formula & functional & log10 of the holes per cm³ & log10 of the compensating charge per cm³ & supersaturation [eV] \\
\hline
SnO, doped with 10^19.1 cm⁻³ Na, grown at 620 °C with anion share 1 & VASP (PBEsol with hybrid band edges) & 18.95 & 15.1 & -0.0110 \\